When Sc4AsS4 in I4/m is calculated with DFT-PBEsol, the atomic volume is 19.5 Å³ per atom.